Relaxed structures from a DFT study of these cases:
- Zn in place of one Zr atom 1.1 Å below the Si-terminated ZrSi2(021) surface; axes c < a < b
- Zn in place of one Zr atom 4.3 Å below the Si-terminated ZrSi2(021) surface; axes c < a < b
- Zn in place of one Zr atom 4.6 Å below the Si-terminated ZrSi2(021) surface; axes c < a < b

They can include metastable forms, forms that only their symmetry keeps from distorting, and reference structures, such as a clean host or a free molecule. Many lattices were held, and may come from another functional. Learned potentials proposed many of the starting structures, and made any amorphous part.

A slab (32 Si, 1 Zn and 15 Zr atoms), relaxed in rev-vdW-DF2 with the first 16 atoms held:
48
Lattice="8.4584 0 0 -1.6152 7.2137 0 0 0 25.7" pbc="T T F"
Si 7.926 1.775 5.5
Si 7.119 5.381 5.5
Si 4.59 1.028 5.852
Si 3.782 4.634 5.852
Zr 1.922 0.43 6.544
Zr 1.115 4.037 6.544
Zr 6.049 3.248 6.8
Zr 5.241 6.855 6.8
Si 3.381 2.651 7.493
Si 2.574 6.258 7.493
Si 0.045 1.904 7.844
Si -0.763 5.511 7.844
Si 6.331 1.417 8.789
Si 5.524 5.024 8.789
Si 2.995 0.67 9.141
Si 2.187 4.277 9.141
Zr 0.326 0.069 9.833
Zr -0.488 3.683 9.834
Zr 4.46 2.891 10.146
Zr 3.65 6.5 10.147
Si 1.789 2.293 10.783
Si 0.985 5.904 10.81
Si 6.911 1.549 11.142
Si 6.092 5.152 11.14
Si 4.763 1.054 12.13
Si 3.94 4.679 12.128
Si 1.404 0.303 12.434
Si 0.583 3.925 12.433
Zr 6.375 3.318 13.142
Zr 5.587 6.94 13.121
Zr 2.872 2.534 13.372
Zr 2.059 6.139 13.463
Si 0.239 1.968 14.137
Si -0.6 5.544 14.082
Si 5.319 1.172 14.487
Si 4.501 4.814 14.484
Si 3.079 0.818 15.434
Si 2.287 4.161 15.429
Si 6.597 7.106 15.732
Si 7.444 3.572 15.762
Zr 4.756 2.972 16.423
Zr 3.935 6.548 16.453
Zr 0.522 5.801 16.69
Si 7.211 1.577 17.225
Si 6.338 5.216 17.278
Si 2.528 4.155 17.722
Si 3.459 0.858 17.765
Zn 1.072 1.411 17.791

A slab (32 Si, 1 Zn and 15 Zr atoms), relaxed in rev-vdW-DF2 with the first 16 atoms held:
48
Lattice="8.4584 0 0 -1.6152 7.2137 0 0 0 25.7" pbc="T T F"
Si 7.926 1.775 5.5
Si 7.119 5.381 5.5
Si 4.59 1.028 5.852
Si 3.782 4.634 5.852
Zr 1.922 0.43 6.544
Zr 1.115 4.037 6.544
Zr 6.049 3.248 6.8
Zr 5.241 6.855 6.8
Si 3.381 2.651 7.493
Si 2.574 6.258 7.493
Si 0.045 1.904 7.844
Si -0.763 5.511 7.844
Si 6.331 1.417 8.789
Si 5.524 5.024 8.789
Si 2.995 0.67 9.141
Si 2.187 4.277 9.141
Zr 0.285 0.064 9.834
Zr -0.486 3.678 9.816
Zr 4.465 2.89 10.112
Zr 3.645 6.501 10.136
Si 0.979 5.905 10.748
Si 1.793 2.291 10.755
Si 6.889 1.647 11.198
Si 6.121 5.055 11.193
Si 4.775 1.111 12.131
Si 3.975 4.641 12.118
Si 1.358 0.303 12.422
Si 0.458 3.902 12.451
Zr 5.518 6.918 13.091
Zr 2.806 2.529 13.378
Zr 2.033 6.134 13.355
Si 0.233 1.853 14.049
Si -0.598 5.652 14.067
Zn 6.762 3.424 14.335
Si 5.331 1.253 14.447
Si 4.52 4.75 14.44
Si 3.158 0.712 15.358
Si 2.324 4.311 15.36
Si 6.564 7.157 15.767
Zr 3.826 6.545 16.42
Zr 4.638 2.932 16.452
Zr 1.237 2.16 16.655
Zr 0.413 5.784 16.665
Si 7.316 3.53 16.777
Si 7.061 1.319 17.5
Si 6.134 5.419 17.491
Si 3.37 0.75 17.701
Si 2.585 4.37 17.696
